Calculated properties

OsRuFe₆C₈ [R3] by DFT (LDA) => excess enthalpy over a mechanical mixture of R3 RuFe₃C₄ and R3 OsFe₃C₄ 0.263 meV/atom